First-principles data

formula	space group	system	theory	remark	overall reaction energy per atom removed [eV]
bare MgO(100)	-	reaction Mg* + 2 CF3COOH(g) → Mg vacancy holding 2 H + Mg(CF3COO)2(g) at a top Mg atom (originally bonded to 5 O), 1.41 nm² cell	HSE06-D3(BJ)//r2SCAN+rVV10	r2SCAN+rVV10 missed its lab check on which materials etch	0.85
MnCl2 bulk	R-3m	etch reaction MnCl2(s) + CO(g) → MnCl2(CO)(g)	RPBE//r2SCAN+rVV10	only r2SCAN+rVV10 has a lab check's verdict	0.65